Calculated properties

crystal  case  functional  remark  indium-115 quadrupolar coupling C_Q [MHz]
underdense amorphous InGaZnO₄ of density 4.75 g/cm³  In atom (bonded to 5 O; 3.88 Å from the defect) at an O vacancy holding one H (charge +1; as H on metal; the missing O was bonded to 2 In, 1 Ga and 1 Zn; nearest metals Zn at 2.1 Å, Ga at 2.2 Å, In at 2.6 Å, In at 2.7 Å and Ga at 3.3 Å)  LAK on r2SCAN geometries  such values missed their lab check, which had only other elements; a learned potential made the glass; the sign means little, as η is near 1  -181